When the monoclinic Tl$_{2}$Sb$_{2}$O(AsO$_{4}$)$_{2}$(001) surface in P2$_{1}$/c is calculated with r2SCAN meta-GGA, the surface energy σ is 0.19 J/m2. When the orthorhombic Ti$_{5}$Si$_{4}$(301) surface in Pnma is calculated with r2SCAN meta-GGA, the surface energy σ is 2.17 J/m2. We ran r2SCAN meta-GGA on the monoclinic V$_{3}$CrCoB$_{4}$(20-1) surface in Cm (ISPIN = 1) and found that its surface energy σ is 3.85 J/m2. We ran r2SCAN meta-GGA on the (331) surface of Heusler Co2MnSi in Fm-3m and found that its surface energy σ is 2.65 J/m2. When BHoO3 (01-12) in R-3c is calculated with r2SCAN meta-GGA, the surface energy σ is 1.10 J/m2. We ran r2SCAN meta-GGA on the tetragonal Ga$_{4}$Zr$_{3}$O$_{12}$(310) surface in P4/nbm and found that its surface energy σ is 1.26 J/m2. When the (2-1-19) surface of CrSi12As6 in R-3 is calculated with r2SCAN meta-GGA, the surface energy σ is 0.53 J/m2. We ran r²SCAN+rVV10 on the rhombohedral Bi$_{4}$Te$_{5}$S(10-14) surface in R-3m and found that its surface energy σ is 0.52 J/m2. We ran r2SCAN meta-GGA on the monoclinic tantalum diantimonide(10-1) surface in C2/m and found that its surface energy σ is 0.89 J/m2. We ran r2SCAN meta-GGA on the tetragonal CaLaAg$_{2}$O$_{4}$(102) surface in P4/mmm and found that its surface energy σ is 0.42 J/m2. We ran r2SCAN meta-GGA on the cubic Li$_{3}$AgNb$_{4}$O$_{12}$(100) surface in Im-3 and found that its surface energy σ is 1.56 J/m2. When the (110) surface of MgSnP2 in I-42d is calculated with r²SCAN+rVV10, the surface energy σ is 0.91 J/m2. When the monoclinic KSbS$_{2}$(11-1) surface in C2/c is calculated with r²SCAN+rVV10 (remark: perhaps lowered by a distortion), the surface energy σ is 0.32 J/m2. When the monoclinic IrSiS(001) surface in P2$_{1}$/c is calculated with r2SCAN meta-GGA, the surface energy σ is 1.11 J/m2. When the orthorhombic Si$_{2}$TeS$_{3}$(011) surface in P222$_{1}$ is calculated with r²SCAN+rVV10, the surface energy σ is 0.59 J/m2. We ran r2SCAN meta-GGA on the orthorhombic Bi$_{2}$MoO$_{6}$(131) surface in Aea2 and found that its surface energy σ is 0.56 J/m2. We ran r2SCAN meta-GGA on the orthorhombic vanadium(IV) oxide(021) surface in Pbcn and found that its surface energy σ is 0.97 J/m2. We ran r2SCAN meta-GGA on the rhombohedral Au$_{3}$TiTa$_{3}$O$_{11}$(01-12) surface in R-3c and found that its surface energy σ is 1.03 J/m2. We ran r2SCAN meta-GGA on the (103) surface of HoNiZnSi2 in I-4m2 (no spin) and found that its surface energy σ is 1.41 J/m2. We ran DFT (PBEsol) on the trigonal Nb$_{4}$CN$_{3}$(10-10) surface in P3m1 and found that its surface energy σ is 2.19 J/m2. When the hexagonal SrAs(11-20) surface in P-62m is calculated with r²SCAN+rVV10, the surface energy σ is 0.79 J/m2. We ran r2SCAN meta-GGA on the (11-20) surface of γ-MoC in P-6m2 and found that its surface energy σ is 3.57 J/m2. When the (001) surface of CaSn4Te5 in I4/mmm is calculated with r²SCAN+rVV10, the surface energy σ is 0.35 J/m2. When the orthorhombic TiSnO$_{4}$(100) surface in Pbca is calculated with r2SCAN meta-GGA, the surface energy σ is 1.17 J/m2.